DFT results

| formula | symmetry | case | functional | remark | f_res,min from the phonon scattering phase shifts, sharp or broad resonance [THz] |
|---|---|---|---|---|---|
| α-Al2O3 | R-3c | vanadium incorporated on the Al sublattice, q = -1, 3 unpaired spins | HSE06 (partly with r2SCAN force constants) + T-matrix | not checked against measurements; the defect's scattering is probably a little low; a charged defect's resonance can depend on the cell's size; leaves out scattering by the defect's spin or reorientation | 11 |
| zinc-blende GaAs | F-43m | Zr incorporated on the Ga sublattice (ZrGa), zero net charge, N↑ − N↓ = 1 | r2SCAN + T-matrix | not checked against measurements; leaves out scattering by the defect's spin or reorientation | 0.61 |
| cubic C | Fd-3m | substitutional Cl dopant (ClC), q = +2, spin S = 1/2 | r2SCAN + T-matrix | not checked against measurements; leaves out scattering by the defect's spin or reorientation | 7.8 |
| BN | F-43m | vacancy on N's site, charge +1 | HSE06 (partly with r2SCAN force constants) + T-matrix | not checked against measurements; the defect's scattering is probably a little low; a charged defect's resonance can depend on the cell's size; from a small supercell, whose images affect the defect strongly; a lower structure may have been missed; this charge state may not be the stable one | 12 |
| β-Ga2O3 | C2/m | Zn in an interstitial position (Zn_i), defect charge of +2 | r2SCAN + T-matrix | not checked against measurements; the defect's scattering is probably a little low; a charged defect's resonance can depend on the cell's size | 2.5 |
| zinc-blende GeSi | F-43m | W on Si's site, ordered model, neutral, 2 unpaired electrons | PBEsol (partly with r2SCAN force constants) + T-matrix | not checked against measurements; leaves out scattering by the defect's spin or reorientation; from a small supercell, whose images affect the defect strongly; the real, disordered material conducts heat much less well | 1.7 |
| cubic AlP | - | N incorporated on the P sublattice (NP), zero net charge | PBEsol (partly with r2SCAN force constants) + T-matrix | not checked against measurements | 5.8 |
| rhombohedral ZnInGaO4 | R3m | As incorporated on the In sublattice (AsIn), ordered structure, neutral charge state | PBEsol (partly with r2SCAN force constants) + T-matrix | not checked against measurements; the real, disordered material conducts heat much less well | 1.8 |
| diamond-cubic Ge | Fd-3m | Hf on Ge's site, neutral, Hf relaxed off the site, like an interstitial beside a vacancy | HSE06 (partly with r2SCAN force constants) + T-matrix | not checked against measurements; rough, as its electronic state depends on the k-points | 1.2 |
| periclase (MgO) | - | Au incorporated on the Mg sublattice (AuMg), defect charge of -1 | PBEsol (partly with r2SCAN force constants) + T-matrix | not checked against measurements; the defect's scattering is probably a little low; a charged defect's resonance can depend on the cell's size | 1.7 |
| zinc-blende GaP | - | F in an interstitial position (F_i), defect charge of -1 | PBEsol (partly with r2SCAN force constants) + T-matrix | not checked against measurements; the defect's scattering is probably a little low; a charged defect's resonance can depend on the cell's size | 2.3 |
| zinc-blende BP | - | Co in an interstitial position (Co_i), q = +1, 2 unpaired spins | PBEsol (partly with r2SCAN force constants) + T-matrix | not checked against measurements; leaves out scattering by the defect's spin or reorientation; from a small supercell, whose images affect the defect strongly | 5.3 |
| rutile GeO2 | P42/mnm | Hf incorporated on the Ge sublattice (HfGe), zero net charge | HSE06 (partly with r2SCAN force constants) + T-matrix | not checked against measurements | 2.1 |
| 3C-SiC | F-43m | Ti on C's site, charge +1, 1 unpaired electron, Ti relaxed off the site, like an interstitial beside a vacancy | HSE06 (partly with r2SCAN force constants) + T-matrix | not checked against measurements; the defect's scattering is probably a little low; a charged defect's resonance can depend on the cell's size; leaves out scattering by the defect's spin or reorientation; from a small supercell, whose images affect the defect strongly | 4.8 |
| monoclinic HfO2 | - | P incorporated on the O sublattice (PO), O site with CN = 3, charge q = +1, P off-site after optimization, akin to a close interstitial–vacancy pair | HSE06 (partly with r2SCAN force constants) + T-matrix | not checked against measurements; the defect's scattering is probably a little low; a charged defect's resonance can depend on the cell's size; the host's anharmonic force constants fit less well than usual | 5.8 |
| diamond cubic Si | - | substitutional Au dopant (AuSi), defect charge of +1 | r2SCAN + T-matrix | not checked against measurements; rough, as its electronic state depends on the k-points; rough, as an atom is too loosely held to be harmonic; sensitive to a small gap between the defect's levels | 1.0 |
| zinc-blende InP | F-43m | vacancy on In's site, charge -3 | r2SCAN + T-matrix | not checked against measurements; the defect's scattering is probably a little low; a charged defect's resonance can depend on the cell's size; the change in the bonds probably reaches beyond the atoms calculated; a lower structure may have been missed; this charge state may not be the stable one | 2.9 |
| beta-Si3N4 | P63/m | Sc on Si's site, charge -1 | HSE06 (partly with r2SCAN force constants) + T-matrix | not checked against measurements; the defect's scattering is probably a little low; a charged defect's resonance can depend on the cell's size; this method makes the pure crystal's conductivity far too high | 4.9 |
| wurtzite AlN | P63mc | P on Al's site, charge -2, P relaxed off the site | PBEsol (partly with r2SCAN force constants) + T-matrix | not checked against measurements; the defect's scattering is probably a little low; a charged defect's resonance can depend on the cell's size | 2.7 |
| bixbyite In2O3 | - | Si incorporated on the O sublattice (SiO), charge state +4, Si relaxed off-center, resembling an interstitial–vacancy pair | PBEsol (partly with r2SCAN force constants) + T-matrix | not checked against measurements; the defect's scattering is probably a little low; a charged defect's resonance can depend on the cell's size | 1.5 |